Relaxed structures from a DFT study of the ligand transfer F* + Ga(CH3)3 → CH3* + GaF(CH3)2, which hands CH3 to a top Zr atom (originally bonded to 6 F) on β-ZrF4(-111)

They can include metastable forms and reference structures, such as a clean host or a free molecule. Learned potentials proposed many of the starting structures, and made any amorphous part.

A slab (C3F108GaH9Zr27), relaxed in r2SCAN+rVV10 with the first 40 atoms held:
148
Lattice="12.5928 0 0 -5.6259 14.2797 0 0 0 27.5" pbc="T T F"
F 6.562 5.092 6
F 6.148 13.282 6.017
F -0.37 8.184 6.238
F 1.135 10.67 6.421
F 6.27 8.835 6.526
F -0.159 4.394 6.559
F 0.443 13.901 6.705
F 3.51 0.959 6.776
F 0.489 1.557 6.794
F 4.364 11.042 6.801
F -3.847 11.376 6.829
F 8.179 2.036 6.931
F 2.119 6.652 6.933
F -2.265 6.295 7.135
F 5.268 2.695 7.272
Zr 12.093 0.12 7.498
Zr 0.02 9.569 7.461
F -1.667 10.677 7.642
F 10.385 1.208 7.726
Zr 5.885 4.556 7.659
F 4.163 5.598 7.713
Zr 5.387 9.849 7.846
Zr 4.942 0.502 7.925
Zr -1.109 5.087 8.024
F 9.955 3.728 8.215
F 3.912 8.376 8.154
F -2.123 13.208 8.306
F -4.617 13.315 8.34
F 6.993 10.913 8.529
F 7.528 3.866 8.616
F 1.436 8.527 8.563
Zr -3.421 11.593 8.655
F 5.202 13.104 8.728
Zr 8.681 2.07 8.759
F 0.542 6.084 8.799
Zr 2.582 6.747 8.757
F -1.248 8.412 8.835
F 6.688 1.378 8.873
F 6.454 6.139 8.859
F 0.396 10.797 9.154
F 6.278 8.592 9.332
F -0.282 3.622 9.376
F -3.405 9.604 9.399
F 8.81 0.095 9.46
F -0.172 0.949 9.477
F 4.398 10.834 9.533
F 0.053 13.416 9.465
F 4.044 1.56 9.573
F 5.014 3.986 9.57
F 2.644 4.789 9.677
F -1.962 6.073 9.757
F 4.333 6.816 10.072
F 8.294 7.265 10.133
F 10.354 2.157 10.175
F -1.764 11.544 10.168
F 2.147 12.143 10.18
F 1.729 2.493 10.368
Zr -2.415 7.991 10.417
Zr 4.074 12.694 10.381
F -4.272 12.039 10.617
Zr 6.248 7.14 10.72
F 7.939 2.642 10.807
Zr 3.616 3.167 10.767
F 1.87 7.262 10.809
Zr 0.133 11.919 10.832
Zr -0.318 2.311 10.96
F -0.481 7.884 11.141
F 5.957 12.77 11.113
F 6.803 5.166 11.225
F 0.797 9.95 11.435
F 5.646 8.986 11.597
F 5.589 2.81 11.654
F -0.849 4.261 11.726
F -2.54 9.364 11.835
F 0.297 0.48 11.873
F -0.495 13.793 11.85
F 3.741 14.078 11.891
F 4.011 11.329 11.988
F 9.232 4.312 12.138
F 3.507 4.62 12.144
F -2.536 6.712 12.133
F 3.453 1.713 12.2
F 3.123 8.944 12.186
F -3.103 13.618 12.318
F 5.051 6.665 12.42
F 7.47 7.402 12.405
F 10.874 1.944 12.518
Zr 7.285 3.626 12.489
Zr 1.078 8.192 12.49
F -1.02 11.429 12.521
F 1.435 12.143 12.489
Zr 7.555 12.768 12.516
F 0.911 2.782 12.641
F 6.298 11.142 13.105
F -3.755 11.177 13.097
F -0.121 6.528 13.19
Zr -1.753 5.159 13.331
Zr 4.731 9.733 13.262
F 8.165 2.012 13.411
F 2.336 6.721 13.385
Zr 4.104 0.042 13.531
F -0.716 8.921 13.519
F 5.581 13.56 13.582
F 5.541 4.231 13.656
F 7.776 5.185 13.84
Zr 9.912 0.724 13.875
F 1.6 9.691 13.929
Zr 4.064 5.735 14.039
Zr -2.097 10.395 13.995
F 9.132 8.764 14.134
F 5.1 1.517 14.226
F 6.469 8.901 14.22
F -4.715 13.26 14.318
F 2.894 13.498 14.265
F 10.117 3.706 14.389
F 2.74 4.012 14.407
F -0.085 4.358 14.436
F 4.105 8.189 14.352
F 0.261 13.394 14.365
F 2.486 1.138 14.523
Zr 7.784 7.238 14.504
F 3.654 10.976 14.483
F -2.131 12.633 14.484
F 9.784 6.37 14.631
Zr 1.603 11.786 14.553
F -0.495 1.562 14.667
Zr 1.144 2.696 14.741
F 5.896 6.442 14.838
F -0.242 10.983 14.931
F 9.685 1.111 15.69
F 3.578 5.935 15.838
F -2.574 10.379 15.851
H -1.057 7.744 15.951
H 0.459 8.648 16.176
F 7.88 7.459 16.357
F 1.937 11.96 16.386
F 1.223 2.889 16.606
C -0.406 8.223 16.689
H -0.044 7.424 17.343
H -0.787 11.969 17.423
Ga -1.418 9.522 17.794
C -0.659 11.273 18.255
H 9.291 7.869 18.46
H 8.73 9.543 18.527
H 0.411 11.214 18.463
C -3.016 8.884 18.73
H -1.158 11.699 19.126
H -2.838 8.916 19.809

A slab (C3F108GaH9Zr27), relaxed in r2SCAN+rVV10 with the first 40 atoms held:
148
Lattice="12.5928 0 0 -5.6259 14.2797 0 0 0 27.5" pbc="T T F"
F 6.562 5.092 6
F 6.148 13.282 6.017
F -0.37 8.184 6.238
F 1.135 10.67 6.421
F 6.27 8.835 6.526
F -0.159 4.394 6.559
F 0.443 13.901 6.705
F 3.51 0.959 6.776
F 0.489 1.557 6.794
F 4.364 11.042 6.801
F -3.847 11.376 6.829
F 8.179 2.036 6.931
F 2.119 6.652 6.933
F -2.265 6.295 7.135
F 5.268 2.695 7.272
Zr 12.093 0.12 7.498
Zr 0.02 9.569 7.461
F -1.667 10.677 7.642
F 10.385 1.208 7.726
Zr 5.885 4.556 7.659
F 4.163 5.598 7.713
Zr 5.387 9.849 7.846
Zr 4.942 0.502 7.925
Zr -1.109 5.087 8.024
F 9.955 3.728 8.215
F 3.912 8.376 8.154
F -2.123 13.208 8.306
F -4.617 13.315 8.34
F 6.993 10.913 8.529
F 7.528 3.866 8.616
F 1.436 8.527 8.563
Zr -3.421 11.593 8.655
F 5.202 13.104 8.728
Zr 8.681 2.07 8.759
F 0.542 6.084 8.799
Zr 2.582 6.747 8.757
F -1.248 8.412 8.835
F 6.688 1.378 8.873
F 6.454 6.139 8.859
F 0.396 10.797 9.154
F 6.275 8.596 9.34
F -0.285 3.624 9.378
F -3.403 9.605 9.402
F 8.81 0.095 9.463
F -0.174 0.953 9.477
F 4.395 10.834 9.531
F 0.052 13.415 9.466
F 4.042 1.563 9.571
F 5.011 3.988 9.568
F 2.641 4.792 9.676
F -1.963 6.072 9.757
F 4.332 6.813 10.074
F 8.294 7.267 10.126
F 10.351 2.159 10.18
F -1.765 11.546 10.172
F 2.144 12.142 10.186
F 1.725 2.498 10.369
Zr -2.416 7.988 10.416
Zr 4.073 12.692 10.381
F -4.278 12.042 10.604
Zr 6.247 7.138 10.722
F 7.935 2.636 10.807
Zr 3.613 3.171 10.764
F 1.876 7.271 10.813
Zr 0.134 11.919 10.833
Zr -0.321 2.312 10.963
F -0.484 7.876 11.146
F 5.955 12.801 11.106
F 6.805 5.162 11.223
F 0.792 9.942 11.436
F 5.623 8.972 11.607
F 5.585 2.813 11.651
F -0.855 4.258 11.726
F -2.528 9.367 11.833
F 0.306 0.491 11.871
F -0.492 13.784 11.853
F 3.718 14.066 11.899
F 4.024 11.333 11.987
F 9.229 4.304 12.135
F 3.507 4.622 12.143
F -2.54 6.709 12.133
F 3.451 1.716 12.195
F 3.112 8.964 12.219
F -3.097 13.622 12.291
F 5.058 6.653 12.425
F 7.479 7.389 12.397
F 10.872 1.927 12.525
Zr 7.282 3.622 12.489
Zr 1.074 8.191 12.494
F -1.008 11.411 12.522
F 1.432 12.124 12.5
Zr -5.034 12.777 12.497
F 0.908 2.792 12.644
F 6.309 11.141 13.067
F -3.762 11.179 13.067
F -0.12 6.521 13.195
Zr -1.76 5.154 13.332
Zr 4.74 9.745 13.283
F 8.161 2.006 13.412
F 2.337 6.725 13.392
Zr 4.096 0.05 13.525
F -0.734 8.896 13.554
F 5.578 13.554 13.58
F 5.543 4.232 13.659
F 7.785 5.182 13.841
Zr 9.894 0.703 13.872
Zr 4.067 5.736 14.044
F 1.561 9.672 13.956
Zr -2.114 10.396 13.979
F 9.134 8.753 14.111
F 5.127 1.514 14.197
F 6.484 8.88 14.182
F -4.703 13.284 14.292
F 2.876 13.483 14.285
F 10.109 3.705 14.391
F 2.743 4.021 14.408
F -0.093 4.358 14.441
F 4.119 8.186 14.359
F -2.138 12.629 14.444
F 0.245 13.379 14.369
F 2.499 1.152 14.516
Zr 7.787 7.234 14.501
F 3.612 10.969 14.477
F 9.799 6.373 14.638
Zr 1.57 11.771 14.567
F -0.48 1.56 14.678
Zr 1.145 2.699 14.746
F 5.905 6.436 14.853
F -0.283 10.961 14.968
H 6.823 11.279 15.526
F 9.69 1.099 15.688
F 3.581 5.941 15.843
F -2.703 10.446 15.802
F 7.911 7.483 16.353
F 1.867 11.941 16.409
F 1.224 2.918 16.607
C 6.733 11 16.578
H -3.767 13.683 16.583
H 6.391 9.967 16.661
H 5.971 11.649 17.019
H -2.273 13.055 17.319
C -3.36 13.113 17.419
Ga -4.14 11.309 17.511
H -3.572 13.66 18.342
H 8.963 8.973 18.423
C -3.468 9.987 18.79
H -2.404 10.125 18.99
H 8.594 10.077 19.742

A slab (C3F108GaH9Zr27), relaxed in r2SCAN+rVV10 with the first 40 atoms held:
148
Lattice="12.5928 0 0 -5.6259 14.2797 0 0 0 27.5" pbc="T T F"
F 6.562 5.092 6
F 6.148 13.282 6.017
F -0.37 8.184 6.238
F 1.135 10.67 6.421
F 6.27 8.835 6.526
F -0.159 4.394 6.559
F 0.443 13.901 6.705
F 3.51 0.959 6.776
F 0.489 1.557 6.794
F 4.364 11.042 6.801
F -3.847 11.376 6.829
F 8.179 2.036 6.931
F 2.119 6.652 6.933
F -2.265 6.295 7.135
F 5.268 2.695 7.272
Zr 12.093 0.12 7.498
Zr 0.02 9.569 7.461
F -1.667 10.677 7.642
F 10.385 1.208 7.726
Zr 5.885 4.556 7.659
F 4.163 5.598 7.713
Zr 5.387 9.849 7.846
Zr 4.942 0.502 7.925
Zr -1.109 5.087 8.024
F 9.955 3.728 8.215
F 3.912 8.376 8.154
F -2.123 13.208 8.306
F -4.617 13.315 8.34
F 6.993 10.913 8.529
F 7.528 3.866 8.616
F 1.436 8.527 8.563
Zr -3.421 11.593 8.655
F 5.202 13.104 8.728
Zr 8.681 2.07 8.759
F 0.542 6.084 8.799
Zr 2.582 6.747 8.757
F -1.248 8.412 8.835
F 6.688 1.378 8.873
F 6.454 6.139 8.859
F 0.396 10.797 9.154
F 6.278 8.593 9.333
F -0.285 3.623 9.38
F -3.407 9.602 9.398
F 8.809 0.093 9.456
F -0.176 0.95 9.478
F 4.4 10.831 9.536
F 0.052 13.414 9.465
F 4.042 1.562 9.572
F 5.012 3.986 9.57
F 2.643 4.788 9.677
F -1.966 6.071 9.755
F 4.334 6.815 10.073
F 8.291 7.265 10.137
F 10.351 2.157 10.18
F -1.766 11.544 10.172
F 2.147 12.141 10.187
F 1.726 2.493 10.366
Zr -2.417 7.991 10.415
Zr 4.073 12.693 10.38
F -4.275 12.041 10.612
Zr 6.249 7.139 10.718
F 7.935 2.643 10.81
Zr 3.612 3.167 10.765
F 1.869 7.259 10.799
Zr 0.131 11.918 10.837
Zr -0.32 2.309 10.963
F -0.484 7.869 11.141
F 5.954 12.767 11.117
F 6.796 5.163 11.226
F 0.784 9.941 11.412
F 5.652 8.979 11.605
F 5.584 2.813 11.656
F -0.858 4.256 11.728
F -2.525 9.36 11.831
F -0.497 13.795 11.845
F 0.3 0.481 11.873
F 3.74 14.079 11.884
F 4.007 11.328 11.994
F 9.22 4.316 12.144
F 3.502 4.627 12.144
F -2.54 6.709 12.131
F 3.448 1.718 12.197
F 3.132 8.934 12.167
F -3.103 13.618 12.315
F 5.043 6.655 12.42
F 7.457 7.385 12.412
F 10.877 1.936 12.525
Zr 7.28 3.626 12.492
Zr 1.072 8.195 12.477
F -1.007 11.425 12.531
F 1.433 12.138 12.499
Zr 7.557 12.765 12.517
F 0.915 2.792 12.642
F 6.291 11.136 13.11
F -3.76 11.176 13.087
F -0.122 6.523 13.194
Zr -1.757 5.162 13.333
Zr 4.721 9.734 13.26
F 8.16 2.012 13.413
F 2.328 6.714 13.368
Zr 4.104 0.039 13.528
F -0.717 8.898 13.554
F 5.584 13.563 13.58
F 5.524 4.239 13.655
Zr 9.9 0.714 13.871
F 7.762 5.182 13.854
F 1.592 9.714 13.857
Zr 4.059 5.745 14.021
Zr -2.105 10.39 14.008
F 9.105 8.75 14.107
F 5.106 1.518 14.214
F 6.45 8.891 14.233
F 4.095 8.165 14.33
F -4.712 13.26 14.317
F 2.896 13.489 14.251
F 10.12 3.706 14.389
F 2.756 4.033 14.417
F -0.082 4.363 14.446
F 0.255 13.389 14.357
F 2.493 1.146 14.52
Zr 7.773 7.237 14.515
F 3.647 10.959 14.503
F -2.132 12.638 14.482
F 9.783 6.371 14.632
Zr 1.59 11.776 14.568
F -0.477 1.568 14.678
Zr 1.151 2.702 14.743
F 5.87 6.431 14.862
F -0.238 10.969 14.961
F 9.689 1.107 15.687
F 3.508 5.991 15.836
F -2.588 10.364 15.822
H 1.185 8.136 16.049
H 2.528 9.291 16.242
F 7.896 7.448 16.368
F 1.901 12.077 16.39
F 1.25 2.897 16.606
C 1.865 8.602 16.768
H 5.247 8.275 17.382
H 1.252 9.181 17.464
Ga 2.92 7.244 17.746
H 1.074 5.467 17.966
C 4.799 7.637 18.147
H 5.394 6.724 18.22
C 1.953 5.742 18.552
H 2.585 4.859 18.654
H 4.891 8.161 19.102
H 1.604 6.014 19.552

A slab (CF107H3Zr27), relaxed in r2SCAN+rVV10 with the first 40 atoms held:
138
Lattice="12.5928 0 0 -5.6259 14.2797 0 0 0 27.5" pbc="T T F"
F 6.562 5.092 6
F 6.148 13.282 6.017
F -0.37 8.184 6.238
F 1.135 10.67 6.421
F 6.27 8.835 6.526
F -0.159 4.394 6.559
F 0.443 13.901 6.705
F 3.51 0.959 6.776
F 0.489 1.557 6.794
F 4.364 11.042 6.801
F -3.847 11.376 6.829
F 8.179 2.036 6.931
F 2.119 6.652 6.933
F -2.265 6.295 7.135
F 5.268 2.695 7.272
Zr 12.093 0.12 7.498
Zr 0.02 9.569 7.461
F -1.667 10.677 7.642
F 10.385 1.208 7.726
Zr 5.885 4.556 7.659
F 4.163 5.598 7.713
Zr 5.387 9.849 7.846
Zr 4.942 0.502 7.925
Zr -1.109 5.087 8.024
F 9.955 3.728 8.215
F 3.912 8.376 8.154
F -2.123 13.208 8.306
F -4.617 13.315 8.34
F 6.993 10.913 8.529
F 7.528 3.866 8.616
F 1.436 8.527 8.563
Zr -3.421 11.593 8.655
F 5.202 13.104 8.728
Zr 8.681 2.07 8.759
F 0.542 6.084 8.799
Zr 2.582 6.747 8.757
F -1.248 8.412 8.835
F 6.688 1.378 8.873
F 6.454 6.139 8.859
F 0.396 10.797 9.154
F 6.277 8.59 9.328
F -0.264 3.609 9.35
F -3.405 9.608 9.403
F 8.813 0.096 9.463
F -0.191 0.928 9.49
F 4.405 10.835 9.536
F 0.058 13.41 9.459
F 4.064 1.546 9.592
F 5.002 3.979 9.563
F 2.633 4.786 9.676
F -1.963 6.077 9.751
F 4.333 6.814 10.073
F 8.293 7.268 10.133
F 10.35 2.169 10.176
F -1.762 11.548 10.173
F 2.153 12.141 10.18
F 1.741 2.453 10.32
Zr -2.414 7.992 10.418
Zr 4.079 12.696 10.381
F -4.273 12.053 10.616
Zr 6.248 7.141 10.718
F 7.928 2.632 10.807
Zr 3.603 3.163 10.764
F 1.875 7.262 10.808
Zr 0.137 11.921 10.832
Zr -0.31 2.322 10.947
F -0.477 7.89 11.137
F 5.96 12.811 11.119
F 6.782 5.163 11.227
F 0.801 9.952 11.439
F 5.661 8.993 11.594
F 5.577 2.806 11.651
F -0.913 4.272 11.667
F -2.52 9.37 11.833
F -0.476 13.803 11.843
F 0.334 0.514 11.899
F 3.723 14.076 11.896
F 4.025 11.334 11.987
F 9.204 4.313 12.131
F 3.527 4.641 12.121
F -2.533 6.712 12.127
F 3.429 1.733 12.227
F 3.131 8.948 12.187
F -3.085 13.624 12.321
F 5.05 6.687 12.426
F 7.47 7.388 12.404
F 10.89 1.938 12.52
Zr 7.275 3.62 12.486
Zr 1.079 8.19 12.485
F -1 11.44 12.529
F 1.449 12.14 12.492
Zr -5.029 12.784 12.517
F 0.915 2.904 12.562
F -3.753 11.191 13.089
F 6.304 11.154 13.105
F -0.115 6.529 13.174
Zr -1.751 5.142 13.317
Zr 4.742 9.733 13.26
F 8.157 2.004 13.41
F 2.341 6.725 13.389
Zr 4.128 0.042 13.527
F -0.709 8.905 13.552
F 5.586 13.571 13.576
F 5.542 4.234 13.655
Zr 9.899 0.721 13.857
F 7.774 5.179 13.85
F 1.604 9.678 13.936
Zr 4.071 5.734 14.03
Zr -2.1 10.397 13.998
F 9.124 8.752 14.106
F 5.151 1.52 14.19
F 6.475 8.898 14.216
F -4.705 13.277 14.32
F 2.898 13.495 14.28
F 10.103 3.693 14.375
F 2.795 3.991 14.376
F -0.097 4.348 14.37
F 4.105 8.205 14.364
F 0.274 13.39 14.367
Zr 7.795 7.23 14.5
F 3.657 10.976 14.481
F -2.116 12.648 14.486
F 2.551 1.123 14.597
F 9.801 6.364 14.625
Zr 1.605 11.774 14.551
F -0.429 1.544 14.657
Zr 1.19 2.674 14.7
F 5.895 6.445 14.844
F -0.23 10.975 14.948
F 9.725 1.111 15.68
F 3.568 5.922 15.833
F -2.579 10.373 15.816
F 7.908 7.45 16.357
F 1.918 11.948 16.394
C 1.096 3.229 16.806
H 1.607 4.168 17.034
H 0.069 3.282 17.178
H 1.607 2.421 17.353

A slab (C3F108GaH9Zr27), relaxed in r2SCAN+rVV10 with the first 40 atoms held:
148
Lattice="12.5928 0 0 -5.6259 14.2797 0 0 0 27.5" pbc="T T F"
F 6.562 5.092 6
F 6.148 13.282 6.017
F -0.37 8.184 6.238
F 1.135 10.67 6.421
F 6.27 8.835 6.526
F -0.159 4.394 6.559
F 0.443 13.901 6.705
F 3.51 0.959 6.776
F 0.489 1.557 6.794
F 4.364 11.042 6.801
F -3.847 11.376 6.829
F 8.179 2.036 6.931
F 2.119 6.652 6.933
F -2.265 6.295 7.135
F 5.268 2.695 7.272
Zr 12.093 0.12 7.498
Zr 0.02 9.569 7.461
F -1.667 10.677 7.642
F 10.385 1.208 7.726
Zr 5.885 4.556 7.659
F 4.163 5.598 7.713
Zr 5.387 9.849 7.846
Zr 4.942 0.502 7.925
Zr -1.109 5.087 8.024
F 9.955 3.728 8.215
F 3.912 8.376 8.154
F -2.123 13.208 8.306
F -4.617 13.315 8.34
F 6.993 10.913 8.529
F 7.528 3.866 8.616
F 1.436 8.527 8.563
Zr -3.421 11.593 8.655
F 5.202 13.104 8.728
Zr 8.681 2.07 8.759
F 0.542 6.084 8.799
Zr 2.582 6.747 8.757
F -1.248 8.412 8.835
F 6.688 1.378 8.873
F 6.454 6.139 8.859
F 0.396 10.797 9.154
F 6.257 8.589 9.342
F -0.271 3.618 9.364
F -3.408 9.618 9.411
F 8.809 0.092 9.472
F -0.165 0.949 9.49
F 4.406 10.834 9.536
F 0.063 13.405 9.45
F 4.02 1.56 9.55
F 5.007 3.988 9.553
F 2.638 4.783 9.658
F -1.971 6.086 9.752
F 10.355 2.165 10.135
F 4.323 6.809 10.08
F 8.282 7.286 10.15
F -1.773 11.55 10.162
F 2.157 12.134 10.176
F 1.718 2.506 10.41
Zr -2.416 7.995 10.424
Zr 4.076 12.695 10.387
Zr 3.615 3.166 10.747
Zr 6.231 7.136 10.735
F -4.283 12.064 10.673
F 7.937 2.628 10.797
F 1.865 7.247 10.815
Zr 0.138 11.913 10.825
Zr -0.326 2.329 10.973
F -0.483 7.913 11.144
F 5.977 12.721 11.118
F 6.761 5.162 11.234
F 0.824 9.947 11.437
F 5.586 2.819 11.617
F 5.672 8.991 11.621
F -0.876 4.278 11.678
F -2.544 9.38 11.85
F -0.521 13.769 11.814
F 0.265 0.463 11.892
F 3.79 14.068 11.901
F 4.01 11.328 11.994
F 9.196 4.342 12.086
F 3.496 4.624 12.116
F -2.53 6.732 12.129
F 3.475 1.696 12.157
F 3.142 8.919 12.189
F 10.8 1.973 12.446
F 7.455 7.373 12.415
F -3.155 13.646 12.374
Zr 7.285 3.605 12.479
F 5.008 6.675 12.453
Zr 1.088 8.181 12.493
F -1.006 11.4 12.5
F 1.431 12.163 12.482
Zr 7.538 12.78 12.519
F 0.84 2.748 12.704
F -3.782 11.215 13.137
F -0.103 6.521 13.169
F 6.303 11.178 13.174
Zr -1.78 5.135 13.314
Zr 4.723 9.733 13.279
F 8.165 1.986 13.373
F 2.364 6.734 13.42
Zr 4.144 0.087 13.511
F -0.705 8.89 13.562
F 5.642 13.581 13.584
F 5.536 4.187 13.653
F 7.752 5.172 13.837
Zr 9.938 0.772 13.889
F 1.613 9.704 13.917
Zr 4.037 5.626 14.029
Zr -2.092 10.382 13.973
F 5.276 1.527 14.08
F 9.111 8.748 14.117
F 6.472 8.893 14.224
F 9.991 3.707 14.348
F 2.939 13.486 14.264
F 2.753 3.917 14.364
F -0.203 4.31 14.35
F -2.09 12.647 14.432
F 0.285 13.404 14.374
F 2.656 1.18 14.506
Zr 7.764 7.221 14.505
F 4.071 8.326 14.456
F 3.664 11.015 14.496
Zr 1.62 11.803 14.545
F -4.671 13.293 14.46
F 11.828 1.622 14.611
F 9.774 6.365 14.623
F 5.856 6.432 14.824
Zr 1.075 2.615 14.866
F -0.233 10.979 14.923
F 9.513 1.16 15.681
F 3.562 5.878 15.83
F -2.606 10.395 15.794
H 5.656 12.381 15.973
F 0.956 1.178 16.338
F 7.87 7.44 16.366
F 1.886 11.964 16.399
H 1.216 4.933 16.473
Ga -4.726 13.49 16.501
C 1.11 3.867 16.665
C 6.02 13.003 16.792
H -2.255 13.928 16.806
H 5.398 13.896 16.857
H 0.174 3.678 17.203
H -2.614 12.228 17.172
H 1.939 3.53 17.298
C -2.973 13.249 17.266
H 5.912 12.444 17.721
H -3.046 13.505 18.325

A slab (C3F108GaH9Zr27), relaxed in r2SCAN+rVV10 with the first 40 atoms held:
148
Lattice="12.5928 0 0 -5.6259 14.2797 0 0 0 27.5" pbc="T T F"
F 6.562 5.092 6
F 6.148 13.282 6.017
F -0.37 8.184 6.238
F 1.135 10.67 6.421
F 6.27 8.835 6.526
F -0.159 4.394 6.559
F 0.443 13.901 6.705
F 3.51 0.959 6.776
F 0.489 1.557 6.794
F 4.364 11.042 6.801
F -3.847 11.376 6.829
F 8.179 2.036 6.931
F 2.119 6.652 6.933
F -2.265 6.295 7.135
F 5.268 2.695 7.272
Zr 12.093 0.12 7.498
Zr 0.02 9.569 7.461
F -1.667 10.677 7.642
F 10.385 1.208 7.726
Zr 5.885 4.556 7.659
F 4.163 5.598 7.713
Zr 5.387 9.849 7.846
Zr 4.942 0.502 7.925
Zr -1.109 5.087 8.024
F 9.955 3.728 8.215
F 3.912 8.376 8.154
F -2.123 13.208 8.306
F -4.617 13.315 8.34
F 6.993 10.913 8.529
F 7.528 3.866 8.616
F 1.436 8.527 8.563
Zr -3.421 11.593 8.655
F 5.202 13.104 8.728
Zr 8.681 2.07 8.759
F 0.542 6.084 8.799
Zr 2.582 6.747 8.757
F -1.248 8.412 8.835
F 6.688 1.378 8.873
F 6.454 6.139 8.859
F 0.396 10.797 9.154
F 6.278 8.593 9.334
F -0.286 3.624 9.381
F -3.407 9.602 9.399
F 8.808 0.093 9.454
F -0.176 0.95 9.477
F 4.399 10.831 9.536
F 0.053 13.413 9.463
F 4.042 1.563 9.571
F 5.012 3.986 9.57
F 2.643 4.788 9.677
F -1.967 6.071 9.755
F 4.334 6.815 10.073
F 8.291 7.265 10.139
F 10.351 2.157 10.18
F -1.766 11.544 10.172
F 2.147 12.142 10.188
F 1.726 2.493 10.364
Zr -2.417 7.99 10.415
Zr 4.074 12.693 10.38
F -4.275 12.04 10.612
Zr 6.249 7.139 10.718
F 7.935 2.643 10.811
Zr 3.612 3.167 10.764
F 1.869 7.259 10.799
Zr 0.13 11.918 10.837
Zr -0.319 2.309 10.963
F -0.485 7.867 11.142
F 5.955 12.765 11.116
F 6.796 5.163 11.226
F 0.783 9.94 11.412
F 5.652 8.979 11.605
F 5.584 2.814 11.656
F -0.857 4.257 11.731
F -2.524 9.36 11.831
F -0.496 13.795 11.843
F 0.3 0.48 11.872
F 3.742 14.081 11.881
F 4.007 11.329 11.995
F 9.221 4.316 12.145
F 3.501 4.626 12.145
F -2.54 6.709 12.133
F 3.449 1.716 12.195
F 3.132 8.935 12.165
F -3.103 13.617 12.314
F 5.042 6.654 12.42
F 7.456 7.384 12.414
F 10.877 1.937 12.524
Zr 7.28 3.625 12.492
Zr 1.073 8.195 12.477
F -1.008 11.426 12.531
F 1.433 12.135 12.5
Zr 7.557 12.764 12.517
F 0.916 2.79 12.641
F 6.291 11.136 13.11
F -3.76 11.175 13.087
F -0.122 6.523 13.198
Zr -1.756 5.162 13.335
Zr 4.721 9.735 13.259
F 8.16 2.013 13.413
F 2.329 6.714 13.366
Zr 4.106 0.038 13.527
F -0.717 8.899 13.554
F 5.585 13.563 13.578
F 5.525 4.239 13.656
Zr 9.901 0.714 13.87
F 7.763 5.182 13.855
F 1.593 9.709 13.859
Zr 4.059 5.744 14.02
Zr -2.105 10.391 14.009
F 9.106 8.749 14.108
F 5.106 1.519 14.212
F 6.45 8.89 14.232
F 2.897 13.491 14.245
F 4.096 8.166 14.329
F -4.713 13.259 14.317
F 10.12 3.705 14.39
F 2.757 4.031 14.422
F -0.081 4.361 14.448
F 0.254 13.39 14.353
F 2.493 1.144 14.516
Zr 7.774 7.236 14.516
F 3.647 10.961 14.503
F -2.132 12.637 14.482
F 9.784 6.37 14.637
Zr 1.591 11.777 14.569
F -0.478 1.566 14.675
Zr 1.151 2.699 14.742
F 5.869 6.43 14.863
F -0.235 10.969 14.961
F 9.689 1.104 15.687
F 3.498 5.997 15.832
F -2.586 10.363 15.823
H 1.173 8.252 16.072
H 2.608 9.293 16.259
F 7.887 7.454 16.369
F 1.895 12.11 16.386
F 1.255 2.874 16.607
C 1.899 8.652 16.785
H 5.241 8.109 17.537
H 1.344 9.269 17.498
Ga 2.846 7.205 17.748
H 0.909 5.515 17.77
C 4.715 7.486 18.264
C 1.749 5.732 18.434
H 5.252 6.54 18.356
H 2.325 4.816 18.569
H 4.78 7.991 19.232
H 1.329 6.004 19.407
